DFT results

At the r2SCAN with HSE06 band edges level, a V_S center in Ruddlesden–Popper Nd2Ti2O5S2 (in the growth that favours it most) (remark: further charges may be stable) shows a formation energy with Fermi level in mid gap of 0.02 eV.